Simulation summary

Cs4CdHgTe4 (I222) / HSE06 / calculated E_g: 2.41 eV
sodium chloride (Immm), S_Cl, under +0.75% of biaxial strain in the (110) plane, 1 in 16 / GGA-PBEsol / energy of substitution: 3.53 eV
Ca3CrN3 (001) (Cmcm), 12.5 Å film / r²SCAN+rVV10 / largest single-site spin moment (m_max): 0.781 Bohr magnetons
AlB2-type titanium diboride, Se_B, 1 in 16 / MS-B86bl / N(E) within ~0.4 eV of E_F: 0.288 states/eV per atom
BaCdS2 (Pnma), neutral S vacancy (6-fold site), 32-atom cell / HSE06 / calculated widest band gap in the vicinity of the Fermi level: 1.988 eV / calculated energy of the lowest unoccupied state relative to the highest occupied state: 1.988 eV
ZrNH (110) (F-43m), 5.3 Å film / HSE06 / height difference between the highest and lowest nuclei in the film: 4.575 Å / shortest interatomic distance d_min: 1.997 Å
BeZnSe2 (100) (Pmn21), 9.5 Å film / HSE06 / electron affinity χ: 3.12 eV
Mg2Al2S2Se3 (P-3m1), 2D form, 2 layers / HSE06+D3 / calculated direct band gap: 2.498 eV
Hf3RhS6 (R-3) / GGA-PBEsol / N(E) within ~0.2 eV of E_F: 0.465 states/eV per atom / G_VRH: 52.28 GPa / Hill-averaged Young's modulus: 129.2 GPa / C11: 153.6 GPa / C12: 42.35 GPa / C13: 48.75 GPa
FrNbOBr4 (C2), neutral Br vacancy (site 1 of 2), 35-atom cell / RS-DDH / calculated widest band gap in the vicinity of the Fermi level: 2.017 eV / calculated energy of the lowest unoccupied state relative to the highest occupied state: 1.703 eV / total spin magnetic moment of the cell: 1 Bohr magnetons
Nb4AgSnC2 (P-6m2), neutral Va_Ag, 32-atom cell / GGA-PBEsol / N(E) within ~0.4 eV of E_F: 0.560 states/eV per atom
MgFe6Ge4 (R-3m), (0001) surface, 13.0 Å film / GGA-PBEsol / surface energy: 1.59 J/m2
IrPtSn4 (P4/mmm) / v2-sregTM (remark: doubtful) / N(E) within ~0.4 eV of E_F: 0.299 states/eV per atom
MgAg2Zn (Fm-3m) / r²SCAN / N(E) within ~0.4 eV of E_F: 0.264 states/eV per atom
Ti3Rh2In3 (P-62m), Ta_Ti, 1 in 9 / mBEEF / N(E) within ~0.4 eV of E_F: 0.588 states/eV per atom
YSc2Te4 (001) (C2/m), 6.4 Å film / HSE06 / calculated E_g: 0.00 eV
gallium telluride (R-3m) / r²SCAN+D3(BJ) / C44: 9.59 GPa / ν_H: 0.227
Hg2SSe (I-42d), neutral Hg vacancy, 32-atom cell, from the pure elements / vdW-DF2 (remark: doubtful: it includes the strain energy of another functional's geometry) / formation enthalpy: 0.30 eV
Fe6Co2PdPtNi6 (Fmm2) / PET-OMat-S (machine-learned potential) / K_0: 115 GPa
Pb4SnS5 (110) (I4/m), 6.6 Å film / HSE06 / surface energy: 0.25 J/m2
Cd3Zn3S4Se2 (P-4m2), neutral Zn vacancy (next to 4 S), 24-atom cell, from the pure elements / BLYP+D3(BJ) (remark: doubtful) / formation enthalpy: 4.10 eV
ytterbium fluoride, slab cut parallel to the (010) plane, about 10 Å thick, with Br for the outermost F / GGA-PBEsol / average nearest-neighbour interatomic distance: 2.307 Å / vertical distance between the top and bottom atoms: 11.48 Å / substituent–host NN distance in the slab: 2.900 Å
La2H5 (110) (I41/amd), 3.9 Å film / LDA (remark: doubtful: it includes the strain energy of another functional's geometry) / surface energy: 0.93 J/m2
Pt5PdCu4 (P4/mmm) / GGA-PBEsol / G_VRH: 67.49 GPa / Hill-averaged Young's modulus: 184.5 GPa / C11: 356.9 GPa / C12: 156.9 GPa / C13: 203.5 GPa / C33: 254.9 GPa